Calculated properties

- atomic Zn on Ru(0001): rev-vdW-DF2 shortest Zn–Ru bond length between adsorbate and surface 2.58 Å
- TS3 structure on the Ge–O cleavage pathway of GeCl3-OGeH3 (a molecular model of GeO2) reacting with HCl in water, 3 further explicit waters, etchant at 1 mol/L, its parts already together, associative path; at this point: Ge-O breaks: ωB97M-V/SMD//B3LYP-D4 WBI of the Ge–O bond to the leaving group 0.08, intrinsic atomic orbital (IAO) charge on the Ge center 1.06 e, IAO charge on the leaving O -0.83 e
- monoclinic hafnium dioxide in P2_1/c, silicon on the hafnium site paired with tungsten on the hafnium site (SiHf–WHf), q = +2, point group C1: RPBE at r2SCAN's lattice mean Si–O distance (defect Si to 3 O neighbours) 1.674 Å
- electron-impact cracking of Si(O)HBr gas to SiHBr⁺ + O + 2e⁻: r2SCAN-D4//ωB97X-D3(BJ) (remark: not checked against measurements) thermodynamic threshold energy at 0 K 14.93 eV
- perovskite SrTiO3 with 1 Ba for Sr in 4 formula units, (110) film at 0% biaxial strain, space group Pm, pseudocubic axes a ≤ b: r2SCAN+rVV10 (remark: not checked against measurements; for one orientation of the dopants; omits the quantum motion that keeps real SrTiO3 non-polar; includes local shifts around the defects) average Ti polar off-centering along a 0.059 Å, mean Ti polar displacement along the b axis 0.059 Å, mean Ti polar displacement along the c axis 0.055 Å
- Ti(C2H4)Cl3 adsorbate on γ-phase TiAl(110) with Al termination: rev-vdW-DF2 q_ads (Bader) -2.37 e, adsorption-induced work function shift Δφ for a surface area of 1.37 nm² per adsorbate 0.26 eV, largest harmonic frequency of the adsorbed species 2987 1/cm
- Re at the Σ9 (221)[1-10] symmetric tilt grain boundary in bcc Mo, substituting on the most open Mo site, one solute atom per 0.89 nm²: DFT-r2SCAN (remark: this method missed its lab check) energy change on moving the solute from a substitutional site in bulk Mo to the segregation site 0.19 eV
- the reaction Cu(C2H5)* → Cu(C2H4)* + H* on Al-terminated θ-CuAl2(001): optB88-vdW//rev-vdW-DF2 (remark: the same calculation in rev-vdW-DF2 missed its lab check; the barrier may be too low, as DFT didn't follow the whole path) Ea from the adsorbed reactant 0.90 eV
- amorphous SiO2 with 2.1 OSiMe3 and 2.1 OH per nm², surface C atom (bonded to 3 H, and to O of the adsorbate; 1.9 Å below the adsorbate-free surface's top heavy atom) beside reacted RuO4 (turned into CH3O4Ru (with CH3 from the slab, on Si)), coverage 0.69 per nm²: PBEsol ΔSCF on r2SCAN+rVV10 geometries (remark: its lab check passed, but had no case like this; one small patch, and a learned potential made the glass; the surface is metastable, as it has a lower form; other products may be lower) BE(C 1s) relative to E_vac of the surface prior to adsorption (single-line experimental calibration) 290.52 eV
- gaseous Ge(NMe2)3⁺, singlet, cation of: tris(dimethylamido)germanium: ωB97X-D3(BJ) zero-point energy correction 6.834 eV
- near-interface Ga dangling bond with three N back-bonds at Si3N4 on both polar faces of GaN, 0.6 Å into the GaN from interface 1, the Ga face, (0001), of GaN against Si3N4, total charge 0, reaction: Ga• + H2 → Ga-H + H: DFT-HSE06 (remark: one path at one site in one model; the released atom ends up bonded, not free; an end point may not be fully relaxed; not checked against measurements) ΔEFS vs. DB⁰ + H2(g) 1.19 eV, reaction energy from isolated reactants to isolated products 1.05 eV
- the gas-phase dissociation SbBr2(NH2)⁻ → SbBr(NH2)⁻ + Br: ωB97M-V//ωB97X-D3(BJ) (remark: not checked against measurements) energy change on dissociation at 0 K 3.05 eV